{"formula": "elpasolite Cs2LiLaI6", "xc": "PET-OMAD-S (machine-learned potential)", "mean atomic volume [Å^3/atom]": 42.7}
{"formula": "orthorhombic MoPt3", "sg": "Pmmn", "xc": "PBEsol", "mean atomic volume [Å^3/atom]": 15.0}